compound	space group	case	theory	remark	result
AlNaP2Se6	-	As-on-P substitution in a sheet, 12.5% As	DFT-PBEsol	-	theoretical widest band gap in the vicinity of the Fermi level 2.028 eV; theoretical HOMO-LUMO energy gap ΔEHL 2.028 eV
Ga3AlAs3Sb	R3m	(11-20) surface, 4.1 Å film	HSEsol	-	IP 5.68 eV
(101) Rh3ScY2 surface	No. 123	9.4 Å film	MS1	doubtful: it includes the strain energy of another functional's geometry	surface energy σ 1.85 J/m²
BaSnO3	C2/c	-	BLYP	doubtful: it includes the strain energy of another functional's geometry	enthalpy of formation -2.08 eV atom⁻¹